Calculated properties

magnesium ferrite (P2/m, no. 10); PBEsol+DMFT; largest lasting moment of a d shell in the paramagnet 4.622 μB; largest instantaneous moment of a d shell 4.656 μB
MoAlSb (I4mm, no. 107), (100) surface plane, 3.4 Å slab; PBEsol+DMFT; largest lasting moment of a d shell in the paramagnet 0.754 μB; largest instantaneous moment of a d shell 2.008 μB; mass enhancement of the quasiparticles 1.591
TlMnAsI6 (P312, no. 149); PBEsol+DMFT; largest lasting moment of a d shell in the paramagnet 4.861 μB; largest instantaneous moment of a d shell 4.875 μB
Mn3RuIn4Sn4 (P4, no. 75); PBEsol+DMFT; largest lasting moment of a d shell in the paramagnet 3.023 μB; largest instantaneous moment of a d shell 3.278 μB
YMnAu4 (P4/mmm); PBEsol+DMFT; largest lasting moment of a d shell in the paramagnet 3.904 μB; largest instantaneous moment of a d shell 3.984 μB
Mn2CoAl (F-43m, no. 216), Si replacing Al (Si_Al), 1 out of 8; PBEsol+DMFT; largest lasting moment of a d shell in the paramagnet 3.225 μB; largest instantaneous moment of a d shell 3.464 μB
ferric orthophosphate (C2221, no. 20); PBEsol+DMFT (remark: not the ground state); largest lasting moment of a d shell in the paramagnet 4.706 μB; largest instantaneous moment of a d shell 4.733 μB
NbCoAl (Amm2, no. 38), neutral Co monovacancy (V_Co) (site 1 of 3), 36 atoms per supercell; PBEsol+DMFT; largest lasting moment of a d shell in the paramagnet 0.256 μB; largest instantaneous moment of a d shell 1.752 μB